triclinic C$_{10}$H$_{15}$Cl (space group No. 2) was studied in r²SCAN+rVV10, where its pressure derivative of the band gap equals 25.9 meV/GPa, its calculated volume deformation potential of the band gap a$_{V}$ equals -0.29 eV, its calculated hydrostatic deformation potential of the lowest direct gap (dE/d ln V) equals 0.54 eV and its bulk modulus of elasticity equals 11.0 GPa. trigonal FrCu$_{3}$SeS (space group No. 156) was studied in HSE, where its calculated direct band gap equals 2.65 eV, its calculated E$_{g}$^SOC equals 2.58 eV and its calculated minimum direct band gap with spin-orbit coupling equals 2.60 eV. triclinic V$_{2}$OF$_{5}$ (space group No. 1) was studied in HSE, where its calculated direct band gap equals 2.93 eV. Within r²SCAN, hexagonal LaCu$_{2}$Si (space group No. 194) is found to have a volume-normalized absorption cross section of a small nanosphere in water (400–700 nm) of 21 μm²/μm³ and a volume-normalized absorption cross section of a small nanosphere in water (700–1350 nm) of 6.5 μm²/μm³.